{"formula": "cubic BaReO₃", "sg": "Pn-3", "xc": "DFT (r2SCAN)", "volume per atom [Å³ per atom]": 14}